Computed values

Within hybrid DFT (HSE06), H interstitial near the interface between HfO₂ and In-terminated InP(001) (4.3 Å into the amorphous HfO2 from interface 1, the upper cation-terminated (001) face of InP against HfO2, bonded to 1 O at charge +1, bonded to 3 Hf at charge -1) (remark: one site in one model; shallow levels aren't counted; includes a wider rearrangement of the stack) is found to have a sole stable charge state within the InP band gap of 1 e.